We ran r2SCAN meta-GGA on cleavage through a sheet of interstitial H in the (100) plane of Mo (Im-3m) (5.03 H per nm² or 1 per 2 primitive cells of the plane, neutral cell, cut between atomic planes 1.58 Å apart) (remark: r2SCAN probably overstates the clean faces' magnetism) and found that its rigid separation energy (at a rigid opening of 0.25 Å) is 0.351 J/m², its rigid separation energy (at a rigid opening of 0.45 Å) is 0.953 J/m², its rigid separation energy (at a rigid opening of 0.65 Å) is 1.671 J/m², its rigid separation energy (at a rigid opening of 0.9 Å) is 2.575 J/m², its rigid separation energy (at a rigid opening of 1.4 Å) is 4.109 J/m² and its rigid separation energy (at a rigid opening of 2.2 Å) is 5.456 J/m².